gamma-indium monoselenide (R3m, rhombohedral) / SevenNet-0+D3(BJ) (machine-learned potential) / volume: 30 Å³ per atom
Pd2Si (Fm-3m) / DFT (PBEsol) / density: 8.837 g/cm³ / mean distance to the nearest neighbour: 2.450 Å / lattice constant a: 5.658 Å / mean distance from the Pd site to its 10 nearest neighbours: 2.677 Å [expt.: Pd2Si (P-62m): density = 9.59 g/cm³]